At the PBEsol level, the (001) face of monoclinic Ca$_4$IrZn [C2/c, monoclinic] (t$_{film}$ = 11.0 Å) shows an avg. NN distance r$_{NN}$ of 2.832 Å, a geometric slab thickness excluding atomic radii of 10.05 Å and a separation of the closest pair of atoms of 2.691 Å. According to r2SCAN+D3(BJ), the (100) surface of GeO2 [Pna21] (5.2 Å film) has an E$_{vac}$ − E$_{VBM}$ of 8.52 eV.